First-principles data

MoWSSe3 (P3m1), 2 + 2 superlattice / PBE+D3(BJ) / CBM effective mass 0.54 mₑ
MgSn₂I₃Br₃ (P31m), superlattice period 1 + 1 / LDA / CBM effective mass 0.30 mₑ